DFT results

crystal	system	theory	remark	result
amorphous phase of Al2SiO5	one Ar atom, at one supercell's bottleneck, ringed by 4 Al, 2 Si and 6 O atoms and centred 1.96 Å from the nearest atom of the empty host, with a closest Ar–O contact of 2.55 Å	r²SCAN on r²SCAN+rVV10 geometries	not checked against measurements; a learned potential made the glass; bonds of the glass change	bottleneck energy of the easiest permeation path through the glass, relative to the permeant in vacuum 2.96 eV; migration barrier from the lowest-energy site to the highest saddle point on the most favorable path through the glass 2.43 eV
BSG oxide with a 4:15 B-to-Si atomic ratio (simulation cell Si30B8O72)	one Ar atom, at the bottleneck of one cell, ring of 7 Si, 3 B and 10 O atoms, centered 2.34 Å from the nearest atom of the unperturbed glass, shortest contact Ar–B 2.71 Å	r²SCAN on r²SCAN+rVV10 geometries	not checked against measurements; the glass is a bond-switching model	bottleneck energy of the easiest permeation path through the glass, relative to the permeant in vacuum 0.65 eV; migration barrier from the lowest-energy site to the highest saddle point on the most favorable path through the glass 0.76 eV
low-density a-SiO2	one Cl2 molecule, bottleneck geometry for a single cell: centre to nearest atom of the empty glass 2.86 Å, ring composition 8 Si and 8 O, shortest guest–glass separation Cl···O 2.93 Å	r²SCAN+rVV10	not checked against measurements; the glass is a bond-switching model	bottleneck energy of the easiest permeation path through the glass, relative to the permeant in vacuum -0.18 eV; migration barrier from the lowest-energy site to the highest saddle point on the most favorable path through the glass 0.36 eV; ZPE-corrected minus uncorrected permeation barrier 0.02 eV
OSG (SiCOH) with a Si-CH2-Si to Si-O-Si ratio of 1:3 (Si32C16O48H32 cell)	one CO molecule, at one cell's bottleneck, in a ring of 12 Si, 3 C and 9 O atoms, centred 1.73 Å from the nearest atom of the undisturbed glass, closest contact C to H 2.29 Å	rev-vdW-DF2 on r²SCAN+rVV10 geometries	not checked against measurements; the glass is a bond-switching model	bottleneck energy of the easiest permeation path through the glass, relative to the permeant in vacuum 0.21 eV; migration barrier from the lowest-energy site to the highest saddle point on the most favorable path through the glass 0.49 eV
carbon-doped oxide (SiCOH) with one CH3 per Si (amorphous Si22C22O33H66 model)	one H2 molecule, at the bottleneck of one simulation cell, centered 1.28 Å from the nearest atom of the unperturbed glass, shortest guest–host contact H···H 2.20 Å	r²SCAN on r²SCAN+rVV10 geometries	not checked against measurements; the glass is a bond-switching model	bottleneck energy of the easiest permeation path through the glass, relative to the permeant in vacuum 0.26 eV; migration barrier from the lowest-energy site to the highest saddle point on the most favorable path through the glass 0.29 eV
amorphous phase of TiO2	one H2O molecule, at the limiting aperture of a single model cell, centered 1.88 Å from the closest atom of the undeformed glass, with a nearest contact of 1.32 Å from diffusant H to network O	r²SCAN+rVV10	not checked against measurements; a learned potential made the glass; for the intact gas, which may also react with the glass; the gas reacts beyond the saddle; a lower path may be missing	bottleneck energy of the easiest permeation path through the glass, relative to the permeant in vacuum 1.31 eV; migration barrier from the lowest-energy site to the highest saddle point on the most favorable path through the glass 2.13 eV; ZPE-corrected minus uncorrected permeation barrier 0.08 eV
fluorinated silica glass (SiOF) at 7 at.% F (simulated as Si36F8O68)	one NO molecule, passing through the bottleneck of one cell (ring of 9 Si and 9 O), centred 1.58 Å from the nearest atom of the undeformed glass, tightest contact N to F at 2.38 Å	r²SCAN on r²SCAN+rVV10 geometries	not checked against measurements; the glass is a bond-switching model; the search can miss sites where the gas takes an electron or reacts; a lower path may be missing	bottleneck energy of the easiest permeation path through the glass, relative to the permeant in vacuum 0.84 eV; migration barrier from the lowest-energy site to the highest saddle point on the most favorable path through the glass 0.98 eV
a-SiC:H with 42 at.% H (modeled as Si40C44H60)	one HCl molecule, at the bottleneck of one simulation cell, centered 1.55 Å from the nearest atom of the unperturbed glass, shortest guest–host contact H···H 1.39 Å	rev-vdW-DF2 on r²SCAN+rVV10 geometries	not checked against measurements; the glass is a bond-switching model; for the intact gas, which may also react with the glass	bottleneck energy of the easiest permeation path through the glass, relative to the permeant in vacuum 1.43 eV; migration barrier from the lowest-energy site to the highest saddle point on the most favorable path through the glass 1.51 eV
amorphous SiOCN with 11 at.% H (Si40O40N18C10H14 model)	one H2O molecule, at the limiting aperture of a single model cell, centered 3.09 Å from the closest atom of the undeformed glass, with a nearest contact of 2.18 Å from diffusant H to network O	rev-vdW-DF2 on r²SCAN+rVV10 geometries	not checked against measurements; the glass is a bond-switching model; for the intact gas, which may also react with the glass; the top is approximate, as no saddle converged	bottleneck energy of the easiest permeation path through the glass, relative to the permeant in vacuum -0.45 eV; migration barrier from the lowest-energy site to the highest saddle point on the most favorable path through the glass 0.28 eV
amorphous phase of Si4O5N2	one H2 molecule, at one supercell's bottleneck, ringed by 7 Si, 1 N and 6 O atoms and centred 1.79 Å from the nearest atom of the empty host, with a closest H–O contact of 2.20 Å	rev-vdW-DF2 on r²SCAN+rVV10 geometries	not checked against measurements; a learned potential made the glass	bottleneck energy of the easiest permeation path through the glass, relative to the permeant in vacuum 0.96 eV; migration barrier from the lowest-energy site to the highest saddle point on the most favorable path through the glass 1.07 eV
non-crystalline SiOₓ of composition x = 1.75 (Si40O70 cell)	one H2O molecule, bottleneck geometry for a single cell: centre to nearest atom of the empty glass 1.98 Å, ring composition 7 Si and 6 O, shortest guest–glass separation H···O 1.80 Å	PBE0-D3(BJ) on r²SCAN+rVV10 geometries	not checked against measurements; the glass is a bond-switching model	bottleneck energy of the easiest permeation path through the glass, relative to the permeant in vacuum 0.47 eV; migration barrier from the lowest-energy site to the highest saddle point on the most favorable path through the glass 0.96 eV
organosilicate glass (SiCOH) in porous form (methyl:Si = 2:3, cell formula Si27C18O45H54)	one N2 molecule, at the limiting aperture of a single model cell, centered 2.7 Å from the closest atom of the undeformed glass, with a nearest contact of 2.87 Å from diffusant N to network H	r²SCAN+rVV10	not checked against measurements; the glass is a bond-switching model; the top is approximate, as no saddle converged	bottleneck energy of the easiest permeation path through the glass, relative to the permeant in vacuum -0.16 eV; migration barrier from the lowest-energy site to the highest saddle point on the most favorable path through the glass 0.05 eV; ZPE-corrected minus uncorrected permeation barrier 0.02 eV
Si36N22C28H54 model of a-SiCN:H at 39 at% H	one CO molecule, site: bottleneck of one cell, ring atoms: 13 Si, 10 C, 3 N, center to nearest atom of undisturbed glass: 1.81 Å, closest contact: O–H 2.27 Å	rev-vdW-DF2 on r²SCAN+rVV10 geometries	not checked against measurements; the glass is a bond-switching model; for the intact gas, which may also react with the glass	bottleneck energy of the easiest permeation path through the glass, relative to the permeant in vacuum 0.52 eV; migration barrier from the lowest-energy site to the highest saddle point on the most favorable path through the glass 0.81 eV
organosilicate glass (SiCOH) with one methyl group to three Si (modelled as Si30C10O55H30)	one NH3 molecule, at one cell's bottleneck, centred 1.92 Å from the nearest atom of the undisturbed glass, closest contact N to H 2.20 Å	PBE0-D3(BJ) on r²SCAN+rVV10 geometries	not checked against measurements; the glass is a bond-switching model	bottleneck energy of the easiest permeation path through the glass, relative to the permeant in vacuum -0.08 eV; migration barrier from the lowest-energy site to the highest saddle point on the most favorable path through the glass 0.27 eV
amorphous phase of HfSiO4	one N2 molecule, at one supercell's bottleneck, ringed by 4 Hf, 2 Si and 6 O atoms and centred 1.96 Å from the nearest atom of the empty host, with a closest N–O contact of 2.51 Å	rev-vdW-DF2 on r²SCAN+rVV10 geometries	not checked against measurements; a learned potential made the glass	bottleneck energy of the easiest permeation path through the glass, relative to the permeant in vacuum 1.36 eV; migration barrier from the lowest-energy site to the highest saddle point on the most favorable path through the glass 1.75 eV
amorphous phase of AlN	one Kr atom, at the diffusion-path bottleneck for a single cell, surrounding ring of 6 Al and 6 N, nearest atom of the undisturbed glass 1.61 Å from the centre, closest gas–glass pair Kr–Al at 2.47 Å	r²SCAN on r²SCAN+rVV10 geometries	not checked against measurements; a learned potential made the glass; bonds of the glass change; a lower path may be missing	bottleneck energy of the easiest permeation path through the glass, relative to the permeant in vacuum 9.50 eV; migration barrier from the lowest-energy site to the highest saddle point on the most favorable path through the glass 5.89 eV
amorphous phase of Nb2O5	one Ar atom, bottleneck geometry for a single cell: centre to nearest atom of the empty glass 1.82 Å, ring composition 6 Nb and 6 O, shortest guest–glass separation Ar···O 2.63 Å	r²SCAN on r²SCAN+rVV10 geometries	not checked against measurements; a learned potential made the glass; bonds of the glass change; the top is approximate, as no saddle converged	bottleneck energy of the easiest permeation path through the glass, relative to the permeant in vacuum 2.09 eV; migration barrier from the lowest-energy site to the highest saddle point on the most favorable path through the glass 1.72 eV
amorphous Al2O3	one He atom, at one cell's bottleneck, in a ring of 6 Al and 6 O atoms, centred 1.7 Å from the nearest atom of the undisturbed glass, closest contact He to O 2.06 Å	r²SCAN on r²SCAN+rVV10 geometries	not checked against measurements; a learned potential made the glass	bottleneck energy of the easiest permeation path through the glass, relative to the permeant in vacuum 1.44 eV; migration barrier from the lowest-energy site to the highest saddle point on the most favorable path through the glass 1.16 eV
hydrogenated amorphous silicon nitride (SiN:H) with 20% H (modelled as Si44N62H26)	one triplet O2 molecule, at one cell's bottleneck, in a ring of 8 Si and 8 N atoms, centred 1.37 Å from the nearest atom of the undisturbed glass, closest contact O to H 1.90 Å	r²SCAN on r²SCAN+rVV10 geometries	not checked against measurements; the glass is a bond-switching model; the search can miss sites where the gas takes an electron or reacts; for the intact gas, which may also react with the glass	bottleneck energy of the easiest permeation path through the glass, relative to the permeant in vacuum 1.82 eV; migration barrier from the lowest-energy site to the highest saddle point on the most favorable path through the glass 1.61 eV
amorphous SiBCN with 8 at.% H (Si28B24N54C8H10 model)	one Ne atom, at one supercell's bottleneck, ringed by 4 Si, 3 B and 7 N atoms and centred 1.85 Å from the nearest atom of the empty host, with a closest Ne–N contact of 2.25 Å	PBE0-D3(BJ) on r²SCAN+rVV10 geometries	not checked against measurements; the glass is a bond-switching model	bottleneck energy of the easiest permeation path through the glass, relative to the permeant in vacuum 1.77 eV; migration barrier from the lowest-energy site to the highest saddle point on the most favorable path through the glass 1.84 eV
amorphous hydrogenated carbon (a-C:H) containing 36 at.% hydrogen (C96H54 model)	one H2 molecule, at the bottleneck of one simulation cell, centered 1.87 Å from the nearest atom of the unperturbed glass, shortest guest–host contact H···H 1.81 Å	r²SCAN+rVV10	this method missed its lab check on average over such films; the glass is a bond-switching model	bottleneck energy of the easiest permeation path through the glass, relative to the permeant in vacuum 0.34 eV; migration barrier from the lowest-energy site to the highest saddle point on the most favorable path through the glass 0.50 eV; ZPE-corrected minus uncorrected permeation barrier 0.11 eV
amorphous InGaZnO4	one He atom, at one cell's bottleneck, in a ring of 3 Ga, 1 Zn and 4 O atoms, centred 1.67 Å from the nearest atom of the undisturbed glass, closest contact He to O 2.05 Å	PBE0-D3(BJ) on r²SCAN+rVV10 geometries	not checked against measurements; a learned potential made the glass	bottleneck energy of the easiest permeation path through the glass, relative to the permeant in vacuum 1.39 eV; migration barrier from the lowest-energy site to the highest saddle point on the most favorable path through the glass 0.95 eV
amorphous silicon oxycarbide with 9% C and no H (modelled as Si42C10O64)	one HF molecule, at one cell's bottleneck, in a ring of 7 Si and 7 O atoms, centred 2.3 Å from the nearest atom of the undisturbed glass, closest contact H to O 1.57 Å	r²SCAN on r²SCAN+rVV10 geometries	not checked against measurements; the glass is a bond-switching model; for the intact gas, which may also react with the glass	bottleneck energy of the easiest permeation path through the glass, relative to the permeant in vacuum 0.09 eV; migration barrier from the lowest-energy site to the highest saddle point on the most favorable path through the glass 0.47 eV
a-SiO2 with OH:Si = 1:6 (Si36O75H6 cell)	one CO molecule, bottleneck geometry for a single cell: centre to nearest atom of the empty glass 1.93 Å, ring composition 6 Si and 6 O, shortest guest–glass separation C···O 2.47 Å	rev-vdW-DF2 on r²SCAN+rVV10 geometries	not checked against measurements; the glass is a bond-switching model	bottleneck energy of the easiest permeation path through the glass, relative to the permeant in vacuum 1.39 eV; migration barrier from the lowest-energy site to the highest saddle point on the most favorable path through the glass 1.65 eV
phosphorus-doped oxide (PSG) with 1 P per 8 Si (Si32P4O74 cell)	one He atom, at one supercell's bottleneck, ringed by 9 Si, 1 P and 10 O atoms and centred 2.14 Å from the nearest atom of the empty host, with a closest He–O contact of 2.33 Å	r²SCAN+rVV10	not checked against measurements; the glass is a bond-switching model	bottleneck energy of the easiest permeation path through the glass, relative to the permeant in vacuum 0.20 eV; migration barrier from the lowest-energy site to the highest saddle point on the most favorable path through the glass 0.24 eV; ZPE-corrected minus uncorrected permeation barrier 0.04 eV
amorphous phase of HfAl2O5	one H2O molecule	r²SCAN+rVV10	not checked against measurements; a learned potential made the glass; for the intact gas, which may also react with the glass; may be too low, as a cell with no path isn't counted; in some cells the gas reacts beyond the saddle	overall permeation barrier along the optimal minimum-energy path (MEP) through the glass, referenced to the isolated gas species (2-cell median) 1.62 eV; median ZPE-corrected permeation barrier over 2 cells, from the free gas to the highest point of the easiest path through the amorphous network 1.75 eV
amorphous phase of MgSiO3	one H2 molecule, at one supercell's bottleneck, ringed by 4 Mg, 1 Si and 5 O atoms and centred 1.81 Å from the nearest atom of the empty host, with a closest H–O contact of 1.87 Å	PBE0-D3(BJ) on r²SCAN+rVV10 geometries	not checked against measurements; a learned potential made the glass; bonds of the glass change; counted from a lower form of the glass	bottleneck energy of the easiest permeation path through the glass, relative to the permeant in vacuum 0.85 eV; migration barrier from the lowest-energy site to the highest saddle point on the most favorable path through the glass 1.02 eV
amorphous phase of ZrO2	one Ar atom	r²SCAN+rVV10	not checked against measurements; a learned potential made the glass; in some cells a lower path may be missing, or what the saddle joins is unconfirmed, or the barrier is only a lower bound for its path	overall permeation barrier along the optimal minimum-energy path (MEP) through the glass, referenced to the isolated gas species (5-cell median) 5.27 eV; median ZPE-corrected permeation barrier over 5 cells, from the free gas to the highest point of the easiest path through the amorphous network 5.31 eV; 5-cell median of the bottleneck energy on the easiest diffusion path through the glass, relative to the most stable site 4.01 eV; activation energy for diffusion with ZPE correction (peak of the most favourable route through the glass, measured from the lowest-energy site, median across 5 cells) 4.01 eV
amorphous BN with sp² bonding	one Kr atom, at the diffusion-path bottleneck for a single cell, surrounding ring of 8 B and 8 N, nearest atom of the undisturbed glass 2.02 Å from the centre, closest gas–glass pair Kr–B at 2.48 Å	r²SCAN on r²SCAN+rVV10 geometries	not checked against measurements; the glass is a bond-switching model	bottleneck energy of the easiest permeation path through the glass, relative to the permeant in vacuum 3.05 eV; migration barrier from the lowest-energy site to the highest saddle point on the most favorable path through the glass 2.40 eV